DFT results

* vacant As site close to the coherent, pseudomorphic In₀.₅Al₀.₅As/In₀.₅Ga₀.₅As(001) interface, 2.2 Å into the In0.5Al0.5As from interface 1, at a site bonded to 2 Al + 2 In: TASK (remark: one site in one model; one charge is only metastable; includes a wider rearrangement of the stack; the same calculation in HSE06 missed its lab check) (-1/-2) charge transition level above the VBM of In₀.₅Ga₀.₅As 1.37 eV
* missing In atom near the interface of an Al₂O₃ film on In₀.₅Ga₀.₅As(110), 2.6 Å into the In0.5Ga0.5As from interface 2, the lower (110) face of In0.5Ga0.5As against Al2O3, at a site bonded to 4 As: HISS (remark: one site in one model; a metastable level in HSE06; includes a wider rearrangement of the stack; the carrier is trapped on other atoms nearby; the defect moves or rebonds away from this site; not converged with the cell's size; a charge may be bound only by the small cell; an unsure charge correction; the same calculation in HSE06 missed its lab check) (-2/-3) charge transition level above the VBM of In₀.₅Ga₀.₅As 0.70 eV